{"formula": "AuLi2AsO4", "sg": "P-42m", "xc": "HSE06", "calculated electronic band gap [eV]": 1.71}